DFT results

Formula & Symmetry & System & Functional & Result \\
\hline
MoSiC$_{2}$ & P3m1, #156 & - & DFT (LDA) & electronic density of states near the Fermi level (within about 0.2 eV) 0.406 states/eV per atom \\
TaMnRuAl & F$\bar{4}$3m, #216 & ε$_{biax}$ = -1% in the (001) plane & DFT (LDA) & electronic density of states near the Fermi level (within about 0.2 eV) 0.888 states/eV per atom; mean Fermi velocity ⟨v$_{F}$⟩ 2.446 10⁵ m/s; electron spin polarization in an energy window around E$_{F}$ -50.37 %; largest local spin magnetic moment μ$_{spin}$ 0.670 Bohr magnetons; E$_{strain}$ 3.477 meV/atom; average in-plane stress (tensile positive) -3.983 GPa \\